Compound	Space group	Case	Theory	Remark	Result	measured
trigonal PtSeTe	P3m1, #156	Sb<sub>Te</sub> defect, 16.7% Sb substitution	PBEsol	-	lattice constant a 3.909 Å; unit-cell edge length c 4.935 Å; average bond length at the dopant site (3 nearest neighbors) 2.653 Å; change in average atomic volume -0.303 %	-
CuTiO2	R-3m	(11-20) surface, 7.3 Å film	PBE	-	workfunction 3.22 eV	-
fcc Rh (001) surface	-	t<sub>film</sub> = 7.7 Å	PBE	-	DOS within ~0.2 eV of E<sub>F</sub> 2.060 states/eV per atom	-
C15 CaAl<sub>2</sub>	Fd-3m, #227	Sn<sub>Al</sub> defect, 1-in-16 replacement	MACE-MPA-0 (machine-learned potential)	-	energy of substitution -0.12 eV	-
BiSb3Se2Te4	Pm	sheet, 2 layers	MACE-MPA-0+D3(BJ) (machine-learned potential)	-	cleavage energy E<sub>cl</sub> 0.44 J m⁻²	-
orthorhombic SrCaSi (001) surface	Pnma, #62	t<sub>film</sub> = 9.0 Å	PBEsol	-	γ<sub>surf</sub> 0.69 J m⁻²	-
PdAuSn8	C222	(010) surface, 11.5 Å film	PBEsol	-	mean nearest-neighbor separation 2.771 Å; slab thickness between the outermost nuclei 8.535 Å; shortest interatomic contact 2.731 Å	-
InB2N3	R-3c	sheet, 2 layers	rev-vdW-DF2	-	electron affinity (EA) 3.20 eV	-
trigonal ordered MoSe<sub>1.75</sub>Te<sub>0.25</sub>	P3m1, #156	neutral V<sub>Se</sub> defect (site 3 of 7), 48-atom cell, μ<sub>i</sub> = μ<sub>i</sub>(pure element)	MACE-MPA-0+D3(BJ) (machine-learned potential)	-	formation enthalpy 3.04 eV	-
In3GaAlN5	R3m	neutral N vacancy (site 3 of 5), 30-atom cell, from the pure elements	PBE	-	formation enthalpy 3.59 eV	-
In3GaAl4P6As2	Pm	-	PET-OMat-S+D3(BJ) (machine-learned potential)	-	arithmetic mean of the Voigt and Reuss shear moduli 37.58 GPa; Young's modulus (Voigt–Reuss–Hill average) 96.32 GPa; maximum zone-centre vibrational frequency of the computational cell 442.5 1/cm; mixing energy relative to Ga<sub>2</sub>Al<sub>2</sub>P<sub>3</sub>As and In<sub>2</sub>Al<sub>2</sub>P<sub>3</sub>As in the Pm structure 8.594 meV atom⁻¹	-
trigonal In<sub>2</sub>GaAs<sub>3</sub>	P3m1, #156	-	PBE	-	formation energy from the elements -0.25 eV atom⁻¹	-
MgSnO2	Pm	In substituting for Mg (site 2 of 3), 1 in 6	r2SCAN+D3(BJ)	-	lattice constant a 5.952 Å; unit cell dimension b 4.026 Å; unit-cell edge length c 8.574 Å; average bond length at the dopant site (4 nearest neighbors) 2.325 Å; change in average atomic volume 0.799 %	-
monoclinic InGa<sub>2</sub>Al<sub>3</sub>As<sub>2</sub>P<sub>4</sub>	Cm, #8	-	PBEsol	-	K<sub>0</sub> 77 GPa	-
tetragonal GaSb (100) surface	I-4m2, #119	t<sub>film</sub> = 16.3 Å	LDA	doubtful: it includes the strain energy of another functional's geometry	γ<sub>surf</sub> 0.56 J m⁻²	-
monoclinic ordered Mg<sub>3</sub>Sb<sub>0.5</sub>As<sub>1.5</sub>	Cm, #8	-	PBE	-	calculated density 3.559 g/cm^3; mean nearest-neighbor separation 2.696 Å; lattice constant a 15.64 Å; unit cell dimension b 4.318 Å; unit-cell edge length c 7.699 Å; lattice angle β of the conventional cell 118.0 deg	-
monoclinic ordered W<sub>0.5</sub>Mo<sub>0.5</sub>Si<sub>2</sub> (100) surface	C2/m, #12	t<sub>film</sub> = 7.8 Å	PBEsol	doubtful: it includes the strain energy of another functional's geometry	γ<sub>surf</sub> 2.71 J m⁻²	-
rhombohedral ordered SnSe<sub>1.75</sub>S<sub>0.25</sub>	R3m, #160	-	r2SCAN	-	computed band gap E<sub>g</sub> 0.53 eV	-
hexagonal ordered Sr<sub>0.5</sub>Ca<sub>0.5</sub>O (11-20) surface	P-6m2, #187	t<sub>film</sub> = 3.4 Å	PBE+D3(BJ)	-	electron affinity (EA) 1.14 eV	-
monoclinic HfSn<sub>2</sub>S<sub>5</sub>Se	Cm, #8	-	PBE+D3(BJ)	-	formation energy from the elements -0.86 eV atom⁻¹	-
tetragonal ordered HfSn<sub>0.5</sub>Si<sub>0.5</sub>O<sub>4</sub>	I-4m2, #119	-	MACE-MPA-0+D3(BJ) (machine-learned potential)	-	K<sub>0</sub> 206 GPa	-
monoclinic Si	C2/m, #12	-	MS2	-	computed band gap E<sub>g</sub> 0.68 eV	Si (α): band gap = 1.1 eV
orthorhombic Na<sub>2</sub>Se<sub>3</sub> (110) surface	Cmc2<sub>1</sub>, #36	t<sub>film</sub> = 5.8 Å	PBEsol	-	mean nearest-neighbor separation 2.614 Å; slab thickness between the outermost nuclei 4.690 Å; shortest interatomic contact 2.405 Å	-
trigonal ordered Zn<sub>0.5</sub>Hg<sub>0.5</sub>S<sub>0.5</sub>Se<sub>0.5</sub>	P3m1, #156	-	Stillinger-Weber (force field)	-	volume per atom 24.0 A^3/atom	-